First-principles data

rev-vdW-DF2 gives Ag substituting for one Sc atom at a depth of 2.6 Å in Sc-terminated ScSi(010) (unit-cell axes c < a < b) a signed vertical distance of Ag above the clean slab's top atoms of -2.95 Å, an Ag off-centering distance of 0.32 Å, a shortest Ag–Si distance of 2.54 Å, a net Bader charge of Ag of -0.28 e and a maximum atomic displacement d_max in the host of 0.10 Å.
rev-vdW-DF2 predicts that Ag_Ru in Ru(101̄1) (site depth 2.3 Å) has a signed vertical distance of Ag above the clean slab's top atoms of -2.32 Å, an Ag off-centering distance of 0.05 Å, a shortest Ag–Ru distance of 2.68 Å, a net Bader charge of Ag of -0.09 e and a maximum atomic displacement d_max in the host of 0.10 Å.